Crystal & Symmetry & Case & Functional & Remark & Surface formation energy [J m⁻²] \\
\hline
HfN$_{4}$Zr$_{3}$ & Pm-3m & (100)-oriented surface & r2SCAN & - & 1.6 \\
BiCs$_{3}$Te$_{3}$ & Pnma & (120)-oriented surface & r2SCAN+rVV10 & - & 0.3 \\
AgGeTe$_{3}$Tl & Cc & (111)-oriented surface & r2SCAN & perhaps lowered by a distortion & 0.1 \\
Fe$_{3}$Zn & Fm-3m & (110)-oriented surface & r2SCAN & - & 2.0 \\
Ca$_{7}$LuPd$_{8}$ & Pm-3m & (111)-oriented surface & r2SCAN & - & 0.9 \\
C$_{3}$CaGa & Pmmm & (001)-oriented surface & r2SCAN & - & 0.6 \\
CaO$_{2}$V & R-3m & (10-14)-oriented surface & r2SCAN+U & - & 1.0 \\
tetragonal yttrium oxide fluoride & - & (001)-oriented surface & r2SCAN & - & 1.0 \\
Cs$_{3}$GeK & I-43m & (100)-oriented surface & r2SCAN & - & 0.1 \\
Lu$_{4}$O$_{12}$Zr$_{3}$ & P-1 & (111)-oriented surface & r2SCAN & - & 1.0 \\
Ge$_{2}$PTe$_{4}$Tl & R3m & (01-18)-oriented surface & r2SCAN & - & 0.2 \\
AlGe$_{5}$Ni$_{3}$Zn & Immm & (101)-oriented surface, no spin & PBEsol & - & 1.1 \\